Task: estimate the r2SCAN meta-GGA result for the point defect Pd<sub>Ni</sub> (site 2 of 2) in α-nickel(II) molybdate (space group No. 12) (1-in-4 replacement).
Answer: lattice constant a 9.736 Å, lattice constant b 8.782 Å, lattice constant c 7.719 Å, mean distance from the doped site to its 6 nearest neighbours 2.132 Å and change in volume per atom 3.405 %

Q: What does r2SCAN meta-GGA give for the point defect W<sub>Nb</sub> (site 1 of 2) in N<sub>4</sub>Nb<sub>2</sub>VZr (space group No. 25) (1-in-8 replacement)?
A: The lattice constant a is 2.967 Å, the lattice constant b is 5.475 Å, the lattice constant c is 5.156 Å, the mean distance from the doped site to its 6 nearest neighbours is 2.192 Å and the change in volume per atom is -0.403 %.

Q: What does r2SCAN meta-GGA give for P substituting for N (site 2 of 4) in Ti2W5C3N4 (space group P3m1) (25% P)?
A: The lattice constant a is 2.931 Å, the lattice constant c is 20.38 Å, the mean distance from the doped site to its 6 nearest neighbours is 2.455 Å and the change in volume per atom is 5.965 %.

Task: estimate the r2SCAN meta-GGA result for Ga<sub>2</sub>LaZr<sub>2</sub> (space group No. 139).
Answer: lattice constant a 4.355 Å and lattice constant c 12.53 Å

Q: What does r2SCAN meta-GGA give for AuI<sub>7</sub>Pb<sub>2</sub> (space group No. 2)?
A: The lattice constant a is 4.642 Å, the lattice constant b is 7.678 Å, the lattice constant c is 12.46 Å, the density is 6.075 g/cm³, the mean distance to the nearest neighbour is 2.927 Å and the shortest distance between two atoms is 2.655 Å.

Task: estimate the r2SCAN meta-GGA result for BiP<sub>2</sub>Sb (space group No. 6).
Answer: lattice constant a 4.283 Å, lattice constant b 4.012 Å, lattice constant c 5.876 Å, density 6.483 g/cm³, mean distance to the nearest neighbour 2.646 Å and mean distance from P to its 6 nearest neighbours 2.957 Å

Task: estimate the r2SCAN+rVV10 result for As<sub>2</sub>FeO (space group No. 26).
Answer: lattice constant a 3.501 Å, lattice constant b 7.418 Å and lattice constant c 5.890 Å

Task: estimate the r2SCAN meta-GGA result for Ca<sub>4</sub>SeTe<sub>3</sub> (space group No. 65).
Answer: lattice constant a 8.877 Å, lattice constant b 12.54 Å and lattice constant c 4.433 Å